| crystal | space group | system | functional | result |
|---|---|---|---|---|
| Sc$_3$RuCoAlGa$_3$ | #174 | - | PBEsol | cell volume per atom 16 A^3/atom |
| Cr2Pd2C | R-3m | (10-11) surface, 4.8 Å film | PBEsol+DMFT | maximum PM-phase persistent d-shell moment 3.055 μB; largest instantaneous d-shell moment m$_{inst}$ 3.392 μB |
| ZrPd$_6$Bi | #123 | neutral palladium antisite on the bismuth site, 32-atom cell, from the pure elements | PET-MAD-S 1.6 (machine-learned potential) | ΔE$_f$ 0.4 eV |
| TiTaNb2C3 | R3m | - | r2SCAN+SOC | computed VBM–CBM gap 0.0 eV |